Simulation summary

compound  theory  remark  result
single hafnium adatom on a bare TaC(100) surface  r²SCAN+rVV10  -  nearest-neighbour distance to C at the saddle point for the most facile hop 2.08 Å; hTS of the easiest hop (zero at the clean surface's outermost atom) 1.95 Å; Bader charge at the transition state of the lowest-barrier hop 0.76 e; abs(μ_spin) on the adatom (Hirshfeld, easiest-hop saddle) 0.00 μB
Ru adatom on graphene, biaxial tensile strain ε = 1.5%, single-adatom limit  r²SCAN+rVV10  -  shortest interatomic distance to C at the equilibrium adsorption site (lowest in energy) 2.24 Å; Δz from the clean surface's topmost atom, at the most stable binding site 1.70 Å; Bader charge at the preferred adsorption site 0.48 e; adatom spin moment magnitude (Hirshfeld) at the preferred adsorption site 1.72 μB
a single Ru adatom on Ir(111) with a quarter monolayer of C  r²SCAN+rVV10  the added element's arrangement is assumed  shortest interatomic distance to C at the equilibrium adsorption site (lowest in energy) 1.88 Å; Δz from the clean surface's topmost atom, at the most stable binding site 1.08 Å; Bader charge at the preferred adsorption site 0.57 e; adatom spin moment magnitude (Hirshfeld) at the preferred adsorption site 0.00 μB